freestanding rutile-type TiO₂ (P42/mnm) nanosheet with (110) faces and a thickness of 4 cation layers, (2×1) surface cell, 2 × (O → NH) substitution per face per 38 Å² / r2SCAN+rVV10 (remark: not checked against measurements) / surface stress σ_s parallel to the 5.90 Å side of the cell (+ tensile, − compressive): -0.06 N/m / surface stress σ_s perpendicular to the 5.90 Å cell vector (negative if compressive): 1.60 N/m / absolute in-plane shear surface stress parallel to the 5.90 Å cell edge: 0.01 N/m